{"formula": "La3Ag3In", "sg": "P-1", "case": "Pb substituting for Ag (next to 1 Ag, 1 In and 7 La), 1 in 12", "xc": "r2SCAN meta-GGA", "substitution energy E_sub [eV]": -1.03}
{"formula": "Ca5Mg4Y", "sg": "P4/mmm", "xc": "HSE06 hybrid DFT", "calculated energy band gap [eV]": 0.00}
{"formula": "BaPd4SnP2", "sg": "P4/mmm", "case": "neutral Pd vacancy, 32-atom cell, from the pure elements", "xc": "DFT (PBEsol)", "ΔEf [eV]": 1.35}
{"formula": "tin molybdenum selenide (SnMoSe4)", "sg": "Cm", "case": "2D sheet, number of layers: 4", "xc": "HSE06 hybrid DFT", "work function Φ [eV]": 5.68}
{"formula": "CdHg3Te4", "sg": "R3m", "case": "neutral Cd-on-Hg antisite (site 3 of 3), 32-atom cell", "xc": "r2SCAN meta-GGA", "mean outward relaxation of the nearest neighbours around the defect [Å]": -0.006, "maximum atomic displacement in the host lattice [Å]": 0.011}
{"formula": "ZrTaW14 intermetallic", "sg": "Cmmm", "case": "neutral tungsten vacancy (site 6 of 6), 32-site supercell", "xc": "r2SCAN meta-GGA", "electronic density of states near the Fermi level (within about 0.4 eV) [states/eV per atom]": 0.482}
{"formula": "NiC2N2Se2", "sg": "C2/m", "xc": "BEEF-vdW", "remark": "doubtful", "electron band mass [m_0]": 1.23}
{"formula": "magnesium vanadium oxide (Mg2V2O7)", "sg": "C2/m", "case": "(110) slab, 10.1-Å-thick slab", "xc": "DFT (PBEsol)", "electron affinity (EA) [eV]": 4.64}
{"formula": "cobalt gallium germanide (Co2GaGe)", "sg": "Fm-3m", "case": "neutral germanium vacancy, 32-site supercell", "xc": "BEEF-vdW", "electronic density of states near the Fermi level (within about 0.4 eV) [states/eV per atom]": 0.579, "electron spin polarization in an energy window around EF [%]": 22.79, "largest local spin magnetic moment μ_spin [μB]": 0.516}
{"formula": "HfPd4In3", "sg": "I4/mmm", "case": "(100) surface, 9.3 Å film", "xc": "r2SCAN meta-GGA", "electronic density of states near the Fermi level (within about 0.2 eV) [states/eV per atom]": 0.432}
{"formula": "barium iridium arsenide (BaIr2As2)", "sg": "I4/mmm", "case": "(100) slab, 8.1-Å-thick slab", "xc": "HSEsol", "remark": "doubtful: it includes the strain energy of another functional's geometry", "surface energy [J m-2]": 0.96}
{"formula": "barium bismuth selenide (Ba8Bi5Se)", "sg": "I-4", "case": "neutral barium vacancy (9-fold site), 28-atom simulation cell, with respect to the elemental phases", "xc": "N12", "remark": "doubtful: it includes the strain energy of another functional's geometry", "ΔEf [eV]": 2.76}
{"formula": "zinc bismuth oxide (ZnBi2O4)", "sg": "C2/m", "case": "germanium at the bismuth position, on 1 of 8 sublattice sites", "xc": "PBEsol+U", "total spin magnetic moment of the cell [μB]": 0.999, "largest local spin magnetic moment μ_spin [μB]": 0.314}
{"formula": "Au2Al intermetallic", "case": "(110) slab, thickness of about 10 Å, with substitution of the outermost Au by Hg", "xc": "SCAN+rVV10", "calculated energy band gap [eV]": 0.00}
{"formula": "NbV4W5", "sg": "P4/mmm", "case": "(110) surface, 8.7 Å film", "xc": "HSE06 hybrid DFT", "remark": "doubtful: it includes the strain energy of another functional's geometry", "surface energy [J m-2]": 3.15}
{"formula": "V3GaN", "sg": "Cmcm", "xc": "r2SCAN meta-GGA", "a-axis lattice constant [Å]": 2.961, "lattice parameter b [Å]": 10.14, "c lattice constant [Å]": 7.828}